Computed values

DFT (r2SCAN) predicts that monoclinic SnZn5SeTe5 (space group Cm) has a formation energy of -0.37 eV atom⁻¹.

DFT (PBEsol) gives hexagonal β-CuCNS ([1-100] axis strained uniaxially by -2.4%) an electron effective mass of 0.76 m0.

hybrid DFT (HSE06) predicts that monoclinic Sc2Sb2Se3Te3 (space group Pm) (remark: doubtful: the cells may differ in a second way, such as a distortion that only some of them made, so their differences needn't come from the stated change) has a calculated direct gap E_g,dir of 0.877 eV.

DFT (PBEsol) predicts that hexagonal BaAgP (space group P6_3/mmc) has a calculated E_gap of 0.00 eV.

PET-OMat-S (machine-learned potential) predicts that orthorhombic TiTaCo5Pt (space group Pmm2) has a mean atomic volume of 12.4 Å^3/atom.

HSE06+D3 gives C10H6Cl2N2S2 (space group P-1) (at 2 GPa) a calculated direct gap E_g,dir of 3.301 eV and a direction-averaged hole mass m_h (harmonic mean) of 4.259 m0.

CAM-B3LYP gives rhombohedral KNaSrCaI6 (space group R3) a calculated direct gap E_g,dir of 7.631 eV.

DFT (r2SCAN) predicts that monoclinic FeCo2Pt5Ni2 (space group P2/m) has a polycrystalline longitudinal sound velocity of 4.798 km/s, an aggregate shear-wave velocity V_S of 2.510 km/s and a θ_D^el of 352.2 K.

MACE-MPA-0 (machine-learned potential) gives BeHgCdS3 (space group Imm2) an isotropic shear modulus μ (Hill approximation) of 20.48 GPa, a Hill-averaged Young's modulus of 54.81 GPa, a Poisson's ratio (Hill) of 0.338, a polycrystalline longitudinal sound velocity of 3.980 km/s, an aggregate shear-wave velocity V_S of 1.969 km/s and a θ_D^el of 235.2 K.

DFT (PBEsol) predicts that cubic Cr7Ge (space group Pm-3) (under biaxial strain of +1% in the (111) plane) has a mean density of states in a window of roughly ±0.2 eV centred on E_F of 0.941 states/eV per atom, a strain energy per atom of 2.583 meV per atom and an average in-plane stress (σ_xx + σ_yy)/2 (tensile > 0) of 3.592 GPa.

rSCAN gives Mg5Y (space group P4/mmm) a reflectance at 589 nm of 72.05 %, a 589 nm refractive index of 2.179, an extinction coefficient at 589 nm of 4.591, a 193 nm refractive index of 0.344 and an extinction coefficient at 193 nm of 1.465.

optB88-vdW gives monoclinic C3H9ClSi (space group P2_1/m) a calculated direct gap E_g,dir of 5.786 eV.

DFT (LDA) gives monoclinic VTeS (space group P2/m) (magnetic ordering: ferromagnetic) (remark: doubtful: it includes the strain energy of another functional's geometry) a formation energy of -0.66 eV atom⁻¹.

DFT (LDA) gives monoclinic BiVSe4 (space group C2/m) (lattice fixed to that of BiTaSe4) a mean density of states in a window of roughly ±0.2 eV centred on E_F of 0.691 states/eV per atom, a spin polarisation near the Fermi level of 51.09 % and a largest atomic spin magnetic moment of 0.589 μB.

DFT (LDA) gives tetragonal Ca2TeSe2 (space group I4/mmm) a median photon energy of the optical transitions of 3.411 eV.

DFT (r2SCAN) predicts that tetragonal BeMn3Te4 (space group P-4m2) (lattice fixed to that of BeZn3Te4) has a mean distance to the closest neighbouring atom of 2.578 Å and a Mn-site bond length averaged over the 4 nearest neighbours of 2.653 Å.

PET-OMat-S (machine-learned potential) predicts that orthorhombic MnAl2Ge (space group Cmcm) has a formation energy of -0.16 eV atom⁻¹.

BEEF-vdW predicts that monoclinic La3YAu4Ge4 (space group C2/m) has a mean atomic volume of 23.9 Å^3/atom.

hybrid DFT (HSE06) predicts that rhombohedral Cs2SrTe2O8 (space group R-3m) (lattice fixed to that of Cs2SrSe2O8) has a mean distance to the closest neighbouring atom of 2.023 Å.

DFT (r2SCAN) predicts that Ca3ScPt4 (space group P4/mmm) has a mean atomic volume of 20.0 Å^3/atom.

TASK predicts that SnTiO3 (space group R-3c) has an optical absorption threshold at 10 per micron of 2.821 eV, a reflectance at 589 nm of 24.70 %, a 589 nm refractive index of 2.975, an extinction coefficient at 589 nm of 0.049, a 193 nm refractive index of 2.546 and an extinction coefficient at 193 nm of 1.844.

DFT (r2SCAN) gives post-aragonite CaCO3 (space group Pmmn) (at 8 GPa) (remark: doubtful: the result may have an error that comes from the set-up or the analysis) an electron effective mass of 1.99 m0.

r2SCAN+rVV10 gives trigonal NbW3Se5Te3 (space group P3m1) ([0001] axis strained uniaxially by +1.5%) a calculated E_gap of 0.00 eV.

RS-DDH predicts that triclinic C24H16F4I2N2 (space group P-1) ([010] axis strained uniaxially by -1.2%) (remark: doubtful: the cells may differ in a second way, such as a distortion that only some of them made, so their differences needn't come from the stated change) has a calculated direct gap E_g,dir of 5.547 eV.

MACE-MPA-0 (machine-learned potential) gives tetragonal Rh8Au (space group I4/mmm) (under biaxial strain of -1% in the (001) plane) a strain energy per atom of 3.147 meV per atom and an average in-plane stress (σ_xx + σ_yy)/2 (tensile > 0) of -3.558 GPa.

DFT (r2SCAN) predicts that tetragonal AuInSn (space group P4mm) (at a pressure of 4 GPa) has a mean density of states in a window of roughly ±0.2 eV centred on E_F of 0.391 states/eV per atom.

EAM (force field) predicts that PdFe6 (space group C2/m) has a mean atomic volume of 12.0 Å^3/atom.

DFT (r2SCAN) predicts that orthorhombic Ba3Ge2Si2 (space group Immm) (at a pressure of 1.5 GPa) has a lattice parameter a of 4.137 Å, a b lattice parameter of 5.041 Å, a unit-cell edge length c of 19.04 Å, a density of 5.131 g/cm^3, a mean distance to the closest neighbouring atom of 2.856 Å and a minimum distance from Si to its nearest neighbors of 2.396 Å.

DFT (PBEsol) gives MAX-phase Ti2AlN ([0001] axis strained by +1.6%, remaining dimensions unchanged) a mean density of states in a window of roughly ±0.2 eV centred on E_F of 0.469 states/eV per atom, a strain energy per atom of 2.958 meV per atom and an applied uniaxial stress (σ > 0 for tension) of 4.574 GPa.

DFT (PBEsol) gives Pt2S3Te (space group P-1) a mean atomic volume of 19.9 Å^3/atom.

DFT (PBEsol) predicts that orthorhombic Ru4IrPtNi2Al8 (space group Fmm2) has a formation energy of -0.78 eV atom⁻¹.

rev-vdW-DF2 gives orthorhombic CCl2F2 (R-12) (space group Fdd2) (at a pressure of 4 GPa) (remark: doubtful) a direction-averaged hole mass m_h (harmonic mean) of 4.881 m0.